When the fragmentation of gaseous FeO(OH)2 into FeO(OH) and OH⁻ upon electron capture is calculated with PBE0-D3(BJ)//ωB97X-D3(BJ) (remark: not checked against measurements; the double hybrid and the other functionals disagree; a ground state's spin is unsure), the thermochemical threshold E_th(0 K) is 1.24 eV.
We ran r²SCAN on a Ga atom (with a share of the trapped electrons; neighbours O at 1.87, 1.89 and 1.93 Å; nearest metal In at 2.67 Å; 3.57 Å from the defect) at interstitial H (charge -1; as a hydroxyl; nearest metals Ga at 2.4 Å, In at 2.5 Å, Zn at 2.6 Å, In at 2.6 Å and Ga at 3.5 Å) in amorphous InGaZnO4 quenched at 3 K/ps (remark: such values missed their lab check; a learned potential made the glass; metals trap two of the electrons, and in HSE06 such forms are almost never as stable as charge +1; includes a lasting rearrangement of the glass) and found that its ⁷¹Ga C_Q is 15.6 MHz and its EFG asymmetry parameter η is 0.64.
We ran r²SCAN + Landauer transport on interstitial C impurity at a Σ17 asymmetric high-angle grain boundary in bcc Mo (61.9°, (1 -5 5)/(-7 -1 1)) (site 1 of 64, sorted from most to least stable with an ML potential, 0.71 solute atoms nm⁻²) (remark: this method missed its lab check on pure metals' clean boundaries) and found that its impurity-induced excess boundary resistance (resistance × area) is 0.063 fΩ m², its resistance-area product is 1.01 fΩ m², its average reflection probability R for electrons incident from the (1 -5 5) grain is 53.7 %, its average reflection probability R for electrons incident from the (-7 -1 1) grain is 56.2 % and its area-normalized Landauer conductance is 0.5415 ×10¹⁵ S/m².
We ran HSE06 ΔSCF on r²SCAN+rVV10 geometries on a surface O atom (bonded to H and 2 Zn; accepting an H bond from O; 0.3 Å above the adsorbate-free surface's top heavy atom) beside reacted HBr (split into Br (on Zn) and H (on O)) on hydroxylated wurtzite ZnO(0001), with 5.6 bridging OH per nm² (coverage 0.92 per nm²) (remark: its lab check passed, but had no case like this; the slab has an unscreened polarization field; the slab's own field lowers the top's lines by roughly 0.2 eV against the substrate's; other products may be lower) and found that its oxygen 1s ionisation energy referred to the adsorbate-free surface's vacuum level after calibration against a single measured line is 534.67 eV and its O 1s binding energy shift relative to the substrate peak is 1.56 eV.
When the polar dissociation of an isolated PHBr molecule to PBr⁺ and H⁻ by electron impact is calculated with CCSD(T)//ωB97X-D3(BJ) (remark: not checked against measurements), the thermochemical threshold E_th(0 K) is 11.27 eV.
We ran rev-vdW-DF2 on EtCp* + O* → cyclo[C(CH2CH3)CCHCHCH]* + OH* on Ru(10-15) (remark: not checked against measurements) and found that its ΔE of reaction with adsorbates at infinite separation is 0.16 eV.
When the gas-phase dissociative electron attachment e⁻ + InMe2(NSi2H6) → InMe2⁻ + NSi2H6 is calculated with ωB97M-V//ωB97X-D3(BJ) (remark: not checked against measurements), the thermochemical threshold E_th(0 K) is 2.48 eV.
We ran LAK on r²SCAN geometries on an In atom (bonded to 6 O; 3.66 Å from the defect) (the higher in coupling of 2 such) at an O vacancy holding two H (charge 0; as two H on metals; the missing O was bonded to 4 In; nearest metals In at 2.1 Å, In at 2.2 Å, In at 2.3 Å, In at 2.3 Å and In at 3.4 Å) in In-Ga-Zn oxide (amorphous, 10:1:1 metal atomic ratio) (remark: such values missed their lab check, which had only other elements; a learned potential made the glass) and found that its nuclear quadrupole interaction constant C_Q(¹¹⁵In) is 196 MHz.